Ir$_3$Mg$_2$Zr (space group #164), (10-12) slab; r²SCAN; work function 4.4 eV
Sc2NiSi (space group Amm2); r2SCAN+rVV10; bulk modulus 102 GPa
GdO$_3$Sc (space group #185); HSE; calculated band gap 4.8 eV
Ag$_2$CdSe$_2$SnTe$_2$ (space group #5); r2SCAN+rVV10; shear modulus 12 GPa; Young's modulus 32 GPa